DFT results

first transition state in the aqueous cleavage of the Si-O bond of Si(OH)3-OB(OH)3⁻ (a cluster model of borosilicate glass) by H2PO4⁻, 3 further explicit waters, etchant at 1 mol/L, associative path; at this point: Si-O forms and H transfer by ωB97M-V/SMD//B3LYP-D4 (remark: continuum solvation is poor at so high a charge) -> Wiberg bond index (WBI) for the Si-O bond to the departing group 0.63, IAO-derived charge of the silicon center 1.86 e, leaving-oxygen IAO charge -0.83 e, bond order (Wiberg) of the nascent Si–O bond 0.41
the second intermediate in the aqueous cleavage of the Si-O bond of Si(OSiH3)(OH)2-OSiH3 (a cluster model of SiO2) by H3PO4, 4 further explicit waters, etchant at 1 mol/L, associative path; at this point: adduct by ωB97M-V/SMD//B3LYP-D4 -> Wiberg bond index (WBI) for the Si-O bond to the departing group 0.36, IAO-derived charge of the silicon center 1.88 e, leaving-oxygen IAO charge -0.85 e
second intermediate in the aqueous cleavage of the Si-O bond of Si(OH)3-OB(OH)3⁻ (a cluster model of borosilicate glass) by two HF, 3 further explicit waters, etchant at 1 mol/L, its parts already together, associative path; at this point: adduct by ωB97M-V/SMD//B3LYP-D4 -> Wiberg bond index (WBI) for the Si-O bond to the departing group 0.38, IAO-derived charge of the silicon center 1.92 e, leaving-oxygen IAO charge -0.73 e, Wiberg bond index of the newly formed Si–F bond 0.51
the third transition state in the aqueous cleavage of the Si-O bond of Si(OH)3-OCH3 (a cluster model of deposited SiO2) by H3PO4, 3 further explicit waters, etchant at 1 mol/L, associative path; at this point: Si-O breaks by ωB97M-V/SMD//B3LYP-D4 -> Wiberg bond index (WBI) for the Si-O bond to the departing group 0.21, IAO-derived charge of the silicon center 1.91 e, leaving-oxygen IAO charge -0.59 e
third intermediate, H3PO4(aq) cleavage of Si-O in SiF3-OSi(OH)3 (cluster model of SiO2), 2 further explicit waters, etchant at 1 mol/L, associative path; at this point: adduct by ωB97M-V/SMD//B3LYP-D4 -> Wiberg bond index (WBI) for the Si-O bond to the departing group 0.37, IAO-derived charge of the silicon center 1.96 e, leaving-oxygen IAO charge -0.86 e
first transition state in the aqueous cleavage of the Si-O bond of Si(OH)F2-OH by H2PO4⁻, 3 further explicit waters, etchant at 1 mol/L, associative path; at this point: Si-O forms by ωB97M-V/SMD//B3LYP-D4 -> Wiberg bond index (WBI) for the Si-O bond to the departing group 0.75, IAO-derived charge of the silicon center 2.00 e, leaving-oxygen IAO charge -0.91 e, bond order (Wiberg) of the nascent Si–O bond 0.22
first intermediate in the aqueous cleavage of the Si-O bond of SiF3-OSiH3 (a cluster model of SiO2) by acetic acid, 3 further explicit waters, etchant at 1 mol/L, associative path; at this point: adduct by ωB97M-V/SMD//B3LYP-D4 -> Wiberg bond index (WBI) for the Si-O bond to the departing group 0.71, IAO-derived charge of the silicon center 2.03 e, leaving-oxygen IAO charge -1.03 e
third intermediate in the aqueous cleavage of the Si-O bond of SiF3-OGa(OH)2(H2O) (a cluster model of a silicate of Ga) by OH⁻, 3 further explicit waters, etchant at 1 mol/L, associative path; at this point: adduct by ωB97M-V/SMD//B3LYP-D4 -> Wiberg bond index (WBI) for the Si-O bond to the departing group 0.59, IAO-derived charge of the silicon center 2.01 e, leaving-oxygen IAO charge -0.85 e
first intermediate in the aqueous cleavage of the Si-O bond of SiF3-OTi(OH)3 (a cluster model of a silicate of Ti) by HF2⁻, 3 further explicit waters, etchant at 1 mol/L, associative path; at this point: adduct by ωB97M-V/SMD//B3LYP-D4 -> Wiberg bond index (WBI) for the Si-O bond to the departing group 0.70, IAO-derived charge of the silicon center 2.04 e, leaving-oxygen IAO charge -0.85 e
transition state 1 of HF2⁻ cleaving the Si-O bond between Si(CH3)(OH)2 and OSiH3 in an organosilicate low-k dielectric cluster model, in water, 6 further explicit waters, etchant at 1 mol/L, associative path; at this point: Si-F forms by ωB97M-V/SMD//B3LYP-D4 -> Wiberg bond index (WBI) for the Si-O bond to the departing group 0.65, IAO-derived charge of the silicon center 1.81 e, leaving-oxygen IAO charge -1.03 e, bond order (Wiberg) of the nascent Si–F bond 0.19
first intermediate along the aqueous acid-hydrolysis pathway, with H3O⁺, for the Si-O bond of Si(OSiH3)(OH)2-OSiH3 (SiO2 cluster), 6 further explicit waters, etchant at 1 mol/L, associative path; at this point: adduct by ωB97M-V/SMD//B3LYP-D4 -> Wiberg bond index (WBI) for the Si-O bond to the departing group 0.57, IAO-derived charge of the silicon center 1.87 e, leaving-oxygen IAO charge -1.01 e
second transition state in the aqueous cleavage of the Si-O bond of SiF3-OSn(OH)3 (a cluster model of a silicate of Sn) by water, 3 further explicit waters, in pure water, associative path; at this point: H transfer by ωB97M-V/SMD//B3LYP-D4 -> Wiberg bond index (WBI) for the Si-O bond to the departing group 0.79, IAO-derived charge of the silicon center 2.00 e, leaving-oxygen IAO charge -1.05 e
intermediate in the aqueous cleavage of the Si-O bond of Si(CH2OH)(OH)2-OSiH3 (a cluster model of a low-k film or a silane's monolayer) by HF2⁻, 3 further explicit waters, etchant at 1 mol/L, associative path; at this point: adduct by ωB97M-V/SMD//B3LYP-D4 -> Wiberg bond index (WBI) for the Si-O bond to the departing group 0.53, IAO-derived charge of the silicon center 1.80 e, leaving-oxygen IAO charge -1.03 e, Wiberg bond index of the newly formed Si–F bond 0.46
intermediate in the aqueous cleavage of the Si-O bond of Si(CH3)2(OH)-OSi(OH)3 (a cluster model of a low-k organosilicate) by H3PO4 with H3O⁺, 3 further explicit waters, etchant at 1 mol/L, its parts already together, associative path; at this point: adduct by ωB97M-V/SMD//B3LYP-D4 -> Wiberg bond index (WBI) for the Si-O bond to the departing group 0.70, IAO-derived charge of the silicon center 1.66 e, leaving-oxygen IAO charge -1.00 e
second transition state in the aqueous cleavage of the Si-O bond of Si(CH3)(OH)2-OSi(OH)3 (a cluster model of a low-k organosilicate) by OH⁻ with N(CH3)4⁺, 3 further explicit waters, etchant at 1 mol/L, its parts already together, associative path; at this point: Si-O breaks by ωB97M-V/SMD//B3LYP-D4 -> Wiberg bond index (WBI) for the Si-O bond to the departing group 0.20, IAO-derived charge of the silicon center 1.80 e, leaving-oxygen IAO charge -1.05 e
second intermediate in the aqueous cleavage of the Si-O bond of Si(OH)3-OAs(OH)2 (a cluster model of arsenic-doped oxide) by two HF, 3 further explicit waters, etchant at 1 mol/L, its parts already together, associative path; at this point: adduct by ωB97M-V/SMD//B3LYP-D4 -> Wiberg bond index (WBI) for the Si-O bond to the departing group 0.42, IAO-derived charge of the silicon center 1.92 e, leaving-oxygen IAO charge -0.78 e, Wiberg bond index of the newly formed Si–F bond 0.51
fourth transition state in the aqueous cleavage of the Si-O bond of SiF3-OHf(OH)3 (a cluster model of a silicate of Hf) by F⁻, 3 further explicit waters, etchant at 1 mol/L, associative path; at this point: Si-O breaks by ωB97M-V/SMD//B3LYP-D4 -> Wiberg bond index (WBI) for the Si-O bond to the departing group 0.07, IAO-derived charge of the silicon center 2.03 e, leaving-oxygen IAO charge -0.90 e
second transition state in the aqueous cleavage of the Si-O bond of SiF3-OTi(OH)3 (a cluster model of a silicate of Ti) by H3PO4, 3 further explicit waters, etchant at 1 mol/L, associative path; at this point: 2 H transfers by ωB97M-V/SMD//B3LYP-D4 -> Wiberg bond index (WBI) for the Si-O bond to the departing group 0.65, IAO-derived charge of the silicon center 2.00 e, leaving-oxygen IAO charge -0.88 e
the first transition state in the aqueous cleavage of the Si-O bond of Si(OH)3-OGa(OH)2(H2O) (a cluster model of a silicate of Ga) by H3PO4, 3 further explicit waters, etchant at 1 mol/L, associative path; at this point: Si-O forms by ωB97M-V/SMD//B3LYP-D4 -> Wiberg bond index (WBI) for the Si-O bond to the departing group 0.61, IAO-derived charge of the silicon center 1.90 e, leaving-oxygen IAO charge -0.84 e, bond order (Wiberg) of the nascent Si–O bond 0.24
TS2 (Si(OSiH3)(OH)2-OSiH3 + H3PO4, Si–O cleavage, SiO2 cluster model, aq.), no further explicit waters, etchant at 1 mol/L, associative path; at this point: Si-O breaks by ωB97M-V/SMD//B3LYP-D4 -> Wiberg bond index (WBI) for the Si-O bond to the departing group 0.21, IAO-derived charge of the silicon center 1.91 e, leaving-oxygen IAO charge -0.84 e
second intermediate in the aqueous cleavage of the Si-O bond of Si(OH)2-O in the ring Si(OH)2O(SiH2O)3 (a cluster model of SiO2) by H2PO4⁻, 3 further explicit waters, etchant at 1 mol/L, associative path; at this point: adduct by ωB97M-V/SMD//B3LYP-D4 -> Wiberg bond index (WBI) for the Si-O bond to the departing group 0.32, IAO-derived charge of the silicon center 1.86 e, leaving-oxygen IAO charge -0.85 e
intermediate in the aqueous cleavage of the Si-O bond of SiH3-OH by OH⁻, 3 further explicit waters, etchant at 1 mol/L, associative path; at this point: adduct by ωB97M-V/SMD//B3LYP-D4 -> Wiberg bond index (WBI) for the Si-O bond to the departing group 0.49, IAO-derived charge of the silicon center 1.02 e, leaving-oxygen IAO charge -0.93 e
the first transition state in the aqueous cleavage of the Si-O bond of Si(CH3)2(OH)-OSi(OH)3 (a cluster model of a low-k organosilicate) by H2PO4⁻, 3 further explicit waters, etchant at 1 mol/L, associative path; at this point: Si-O forms and H transfer by ωB97M-V/SMD//B3LYP-D4 -> Wiberg bond index (WBI) for the Si-O bond to the departing group 0.58, IAO-derived charge of the silicon center 1.68 e, leaving-oxygen IAO charge -1.03 e, bond order (Wiberg) of the nascent Si–O bond 0.30
fourth first-order saddle point for rupture of the Si-O bond of the Si(OH)3-OSi(OH)3 cluster (a model of SiO2) by HF in aqueous solution, 1 further explicit water, etchant at 1 mol/L, associative path; at this point: Si-O breaks by ωB97M-V/SMD//B3LYP-D4 -> Wiberg bond index (WBI) for the Si-O bond to the departing group 0.21, IAO-derived charge of the silicon center 1.96 e, leaving-oxygen IAO charge -0.88 e